Simulation summary

compound, case, method, remark, result
iPrOH adsorbed on α-quartz SiO2(0001) with 9.7 geminal silanols per nm², "coverage 0.70 per nm², intact", r²SCAN+rVV10, -, "shortest hydrogen bond (O-H···O, from the surface's H to the acceptor) 1.54 Å; largest change in O-H bond length on adsorption 0.015 Å; largest change in C-O bond length on adsorption 0.014 Å"
BuOH adsorbed on amorphous Si3N4 with 4.3 NH2 and 4.3 NH per nm², molecularly adsorbed at 0.86 per nm², r²SCAN+rVV10, "one small patch, and a learned potential made the glass; the surface is metastable, as it has a lower form", "shortest hydrogen bond (O-H···N, from the adsorbate's H to the acceptor) 1.90 Å; largest change in O-H bond length on adsorption 0.028 Å; largest change in C-C bond length on adsorption 0.010 Å"